Calculated properties

## C2HfSi [P63mc], biaxial ε_∥ = +0.8%, (0001) plane
GGA-PBE results
strain normal to the (0001) plane: -0.415 %

## InAlN2 [R-3m], +0.5% biaxial strain in the (0001) plane
GGA-PBEsol results
strain normal to the (0001) plane: -0.199 %

## GeSi2Sn [P3m1], biaxial ε_∥ = +1%, (0001) plane
GGA-PBE results
strain normal to the (0001) plane: -0.316 %

## MoS3TeV [P3m1], biaxial ε_∥ = +2.4%, (0001) plane
PBE+D3(BJ) results
strain normal to the (0001) plane: -0.868 %

## Al2N3Sc [P3m1], biaxial ε_∥ = -1%, (0001) plane
GGA-PBEsol results
strain normal to the (0001) plane: 0.490 %

## AlGaIn2O6 [R3], biaxial ε_∥ = +1.6%, (0001) plane
GGA-PBE results
strain normal to the (0001) plane: -1.166 %

## Hg5S3Se2 [R3m], biaxial ε_∥ = -1%, (0001) plane
GGA-PBEsol results
strain normal to the (0001) plane: 0.946 %

## GaIn3P4 [R3m], biaxial ε_∥ = -2.4%, (0001) plane
GGA-PBEsol results
strain normal to the (0001) plane: 1.414 %

## S2Se2TiZr [P3m1], biaxial ε_∥ = +0.5%, (0001) plane
PBE+D3(BJ) results
strain normal to the (0001) plane: -0.207 %

## Fe3Co3Si2 [R3m], -0.5% biaxial strain in the (0001) plane
LDA results
strain normal to the (0001) plane: 0.335 %

## AgBr2In [P-3m1], biaxial ε_∥ = +3%, (0001) plane
GGA-PBE results
strain normal to the (0001) plane: -3.287 %

## La2O3 [P6/mmm], biaxial ε_∥ = +2%, (0001) plane
GGA-PBEsol results
strain normal to the (0001) plane: -0.758 %

## klockmannite CuSe [P63/mmc], +3% biaxial strain in the (0001) plane
GGA-PBEsol results
strain normal to the (0001) plane: -1.202 %

## cinnabar HgTe, biaxial ε_∥ = +1.5%, (0001) plane
GGA-PBEsol results
strain normal to the (0001) plane: -1.333 %

## Li2TaNbO6 [R-3], +3% biaxial strain in the (0001) plane
GGA-PBEsol results
strain normal to the (0001) plane: -2.078 %

## Ga3InSe4 [P3m1], biaxial ε_∥ = +2%, (0001) plane
PBE+D3(BJ) results
strain normal to the (0001) plane: -1.375 %